DFT results

formula; space group; system; theory; calculated band gap [eV]
CuAg3Zn2Si2S8; P1; -1% uniaxial strain along [010]; WC; 1.42